r²SCAN predicts that monoclinic Na₂Li₂TiO₄ in C2/m (fixed Na₂Li₂HfO₄ cell) has a mean distance to the nearest neighbour of 2.026 Å and a mean distance from the Ti site to its 6 nearest neighbours of 2.038 Å.
HSE06 predicts that tetragonal SrAgLiGe₂ in I-4m2 (fixed SrAgCuGe₂ cell) has a density of states within about 0.2 eV of the Fermi level of 0.305 states/eV per atom.